First-principles data

crystal & space group & system & theory & remark & ¹⁷⁷Hf Fermi contact hyperfine interaction [MHz] & ¹⁷⁷Hf anisotropic hyperfine parameter b (A∥ = a + 2b) [MHz] \\
\hline
HfO$_2$ & Pca2$_1$ & Ti–Zr complex (Ti$_{\mathrm{Hf}}$–Zr$_{\mathrm{Hf}}$), charge -2, spin 1, about C1 symmetry, nucleus: Hf with 7 O at 2.06 to 2.23 Å, 3.38 Å from the atom with the most spin & DD-PBE0 on HSE06 geometries & hardly checked against measurements for such a metal; the electron may be partly the host's own; the isotropic part lacks core polarization & 3.65 & -0.13 \\